First-principles data

isolated system of one neutral cadmium atom and one neutral tin atom, lowest-energy electronic solution found, vs. two non-interacting atoms by scalar-relativistic ωB97M-V (remark: not checked against measurements) → interaction energy (2.4 Å apart) 0.031 eV, interaction energy (2.6 Å apart) -0.394 eV